tetragonal Sc5CoZn4 [P4/mmm], Al atom occupying a Zn lattice site (AlZn) (8-fold site), substitution level 1/16 by DFT (PBEsol) → density of states within about 0.4 eV of the Fermi level 0.765 states/eV per atom, spin polarisation near the Fermi level 0.18 %, largest spin moment on one atom 0.643 μB
trigonal V4In2CN [P-3m1], O atom occupying a N lattice site (O_N), substitution level 1/4 by DFT (LDA) → density of states within about 0.4 eV of the Fermi level 0.821 states/eV per atom
cubic Nb3Ir [Pm-3n] by v2-sregTM → density of states within about 0.4 eV of the Fermi level 0.757 states/eV per atom
orthorhombic SrLa3Ti4O12 [Pmm2], N atom occupying an O lattice site (NO) (site 2 of 6), substitution level 1/24 by hybrid DFT (HSE06) → density of states within about 0.4 eV of the Fermi level 0.261 states/eV per atom
cubic CrCu7 [Fm-3m], vanadium atom occupying a Cr lattice site, substitution level 1/4 by DFT (r2SCAN) → density of states within about 0.4 eV of the Fermi level 0.362 states/eV per atom, spin polarisation near the Fermi level 0.64 %, net spin moment of the cell 15.83 μB, largest spin moment on one atom 3.583 μB
Zr3TaSe8, P atom occupying a Se lattice site (PSe) (site 4 of 4) in a sheet, 4.17% P-doped by HSE03 → density of states within about 0.4 eV of the Fermi level 0.253 states/eV per atom
tetragonal Ba3Fe2SnO9 [P4/mmm], neutral Ba vacancy (VBa) (site 1 of 2), periodic cell with 30 atoms by DFT (r2SCAN) → density of states within about 0.4 eV of the Fermi level 0.287 states/eV per atom, largest spin moment on one atom 3.029 μB
ZrMoSe3Te [P3m1] by DFT (LDA) → density of states within about 0.4 eV of the Fermi level 0.439 states/eV per atom